Calculated properties

Compound	Case	Theory	Local p-channel spin population (PAW-sphere projection) [electrons]
C-type yttrium(III) oxide	O–O defect pair (O(i)–O(i)), charge +1, spin 1/2, about C1 symmetry, nucleus: O with 1 O at 1.32 Å and 2 Y at 2.30 to 2.32 Å, part of the defect and with the most spin	HSE06	0.462